Computed values

N_O in cubic BaZrO3 was studied in r²SCAN with HSE06 band edges, where its trap level Et − Ev (+2/+3) equals 1.24 eV, its trap depth Ec − Et (+2/+3) equals 3.45 eV, its trap level Et − Ev (-1/0) equals 1.88 eV and its trap depth Ec − Et (-1/0) equals 2.81 eV.
La_Sr in orthorhombic inverse perovskite Sr3SiO (site 4c at 0.01 0.25 0.06) was studied in HSE06 hybrid DFT, where its trap level Et − Ev (0/+1) equals 0.70 eV and its trap depth Ec − Et (0/+1) equals 0.00 eV.
Within HSE06 hybrid DFT, Sn vacancy in Ag2MgSnS4 in P-42m (remark: further charges may be stable) is found to have a trap level Et − Ev (0/+2) of 0.96 eV and a trap depth Ec − Et (0/+2) of 0.64 eV.
Mg on Ga's site next to Mg on Ga's site in wurtzite GaN in P63mc was studied in HSE06 hybrid DFT, where its trap level Et − Ev (-2/-1) equals 0.89 eV and its trap depth Ec − Et (-2/-1) equals 2.31 eV.
Na vacancy in RbNaZn2P2 in P-3m1 was studied in r²SCAN with HSE06 band edges, where its trap level Et − Ev (-1/0) equals 0.04 eV and its trap depth Ec − Et (-1/0) equals 1.57 eV.
N on S's site in Y3ONS2 in C2/m (site 4i at 0.22 0 0.15) was studied in r²SCAN with HSE06 band edges, where its trap level Et − Ev (-1/0) equals 0.91 eV and its trap depth Ec − Et (-1/0) equals 2.33 eV.
H_i in tetragonal ZnAl2GeN4 in I-42m, no. 121 was studied in HSE06 hybrid DFT, where its trap level Et − Ev (-1/+1) equals 3.14 eV and its trap depth Ec − Et (-1/+1) equals 1.09 eV.
N on O's site in Ba2TiSnO6 in Fm-3m was studied in DD-RSH-CAM, where its trap level Et − Ev (0/+1) equals 2.17 eV, its trap depth Ec − Et (0/+1) equals 3.41 eV, its trap level Et − Ev (-1/0) equals 2.57 eV and its trap depth Ec − Et (-1/0) equals 3.01 eV.
Within HSE06 hybrid DFT, B on Si's site next to a vacancy of C in 4H-SiC in P63mc is found to have a trap level Et − Ev (0/+1) of 2.15 eV, a trap depth Ec − Et (0/+1) of 0.99 eV, a trap level Et − Ev (-1/0) of 2.66 eV and a trap depth Ec − Et (-1/0) of 0.48 eV.
Within r²SCAN with HSE06 band edges, F on O's site in Ba2PtZrO6 in Fm-3m is found to have a trap level Et − Ev (0/+1) of 2.13 eV, a trap depth Ec − Et (0/+1) of 1.18 eV, a trap level Et − Ev (-1/0) of 3.07 eV and a trap depth Ec − Et (-1/0) of 0.24 eV.
In_Sn in monoclinic SrSn2Cl6·5H2O in C2/c, no. 15 was studied in DD-RSH-CAM, where its trap level Et − Ev (-1/+1) equals 3.10 eV and its trap depth Ec − Et (-1/+1) equals 3.05 eV.
Within r²SCAN+rVV10 with HSE06 band edges, Nb_Mo in hexagonal W7MoSe16 in P-6m2, no. 187 is found to have a trap level Et − Ev (-1/0) of 0.09 eV and a trap depth Ec − Et (-1/0) of 1.39 eV.